| Crystal | Space group | Functional | Result |
|---|---|---|---|
| rhombohedral perovskite LaCuO3 | - | r2SCAN+U | maximal altermagnetic spin-splitting energy 0.19 eV; mean altermagnetic band splitting 0.034 eV; energy by which the lowest altermagnetic ordering is favored over its best non-AM competitor 130.0 meV per magnetic atom |
| Ni2CrO5 | I41/amd | r2SCAN+U | maximal altermagnetic spin-splitting energy 0.30 eV; mean altermagnetic band splitting 0.068 eV; energy by which the lowest altermagnetic ordering is favored over its best non-AM competitor 13.9 meV per magnetic atom |
| AlOsO4 | I41md | r²SCAN | maximal altermagnetic spin-splitting energy 0.80 eV; mean altermagnetic band splitting 0.204 eV; energy by which the lowest altermagnetic ordering is favored over its best non-AM competitor 36.0 meV per magnetic atom |
| tetragonal Y2Cu2O5 | I4_1/amd | r2SCAN+U | maximal altermagnetic spin-splitting energy 0.32 eV; mean altermagnetic band splitting 0.069 eV; energy by which the lowest altermagnetic ordering is favored over its best non-AM competitor 8.7 meV per magnetic atom |
| tetragonal BaCoO2 | I-42d | r2SCAN+U | maximal altermagnetic spin-splitting energy 0.07 eV; energy by which the lowest altermagnetic ordering is favored over its best non-AM competitor 4.9 meV per magnetic atom |
| orthorhombic AgFe4F14 | Pnnm | r2SCAN+U | maximal altermagnetic spin-splitting energy 0.29 eV; mean altermagnetic band splitting 0.107 eV; energy by which the lowest altermagnetic ordering is favored over its best non-AM competitor 7.9 meV per magnetic atom |
| hexagonal Mn2TeSe | P-6m2 | r²SCAN | maximal altermagnetic spin-splitting energy 1.18 eV; mean altermagnetic band splitting 0.240 eV; energy by which the lowest altermagnetic ordering is favored over its best non-AM competitor 44.6 meV per magnetic atom |
| tetragonal Ni2MoO5 | I4_1/amd | r2SCAN+U | maximal altermagnetic spin-splitting energy 0.18 eV; mean altermagnetic band splitting 0.032 eV; energy by which the lowest altermagnetic ordering is favored over its best non-AM competitor 7.9 meV per magnetic atom |
| K2AgCuF6 | P21/c | r2SCAN+U+rVV10 | maximal altermagnetic spin-splitting energy 0.30 eV; mean altermagnetic band splitting 0.052 eV; energy by which the lowest altermagnetic ordering is favored over its best non-AM competitor 7.6 meV per magnetic atom |
| tetragonal Mn2SiO4 (manganese(II) orthosilicate) | I-42d | r2SCAN+U | maximal altermagnetic spin-splitting energy 0.29 eV; mean altermagnetic band splitting 0.028 eV; energy by which the lowest altermagnetic ordering is favored over its best non-AM competitor 10.0 meV per magnetic atom |
| orthorhombic CaMoO3 | Pnma | r2SCAN+U | maximal altermagnetic spin-splitting energy 0.10 eV; mean altermagnetic band splitting 0.014 eV; energy by which the lowest altermagnetic ordering is favored over its best non-AM competitor 1.7 meV per magnetic atom |
| perovskite CaCrO3 | - | r2SCAN+U | maximal altermagnetic spin-splitting energy 0.14 eV; mean altermagnetic band splitting 0.012 eV; energy by which the lowest altermagnetic ordering is favored over its best non-AM competitor 0.0 meV per magnetic atom |
| hexagonal FeF3 (iron trifluoride) | P6_322 | r2SCAN+U | maximal altermagnetic spin-splitting energy 0.29 eV; mean altermagnetic band splitting 0.034 eV; energy by which the lowest altermagnetic ordering is favored over its best non-AM competitor 37.2 meV per magnetic atom |
| orthorhombic LaMoO3 | Pnma | r2SCAN+U | maximal altermagnetic spin-splitting energy 0.16 eV; mean altermagnetic band splitting 0.020 eV; energy by which the lowest altermagnetic ordering is favored over its best non-AM competitor 11.0 meV per magnetic atom |